Computed values

Q: What does PBEsol give for phosphorus atoms randomly occupying aluminum lattice sites in AlRu (space group Pm-3m, no. 221) (defect-to-lattice-site ratio 11.8:100, corresponding to 24% of the aluminum positions)?
A: The shortest distance from P to the nearest P is 2.92 Å, the shortest distance from P to the nearest Al is 2.81 Å, the shortest distance from P to the nearest Ru is 2.31 Å, the shortest distance from Al to the nearest Al is 2.79 Å, the shortest distance from Al to the nearest Ru is 2.45 Å and the shortest distance from Ru to the nearest Ru is 2.72 Å.